Q: What does DFT (r2SCAN) give for the (110) surface of CoCuAl2 (Fm-3m) (4.1 Å film)?
A: The surface formation energy is 1.66 J/m².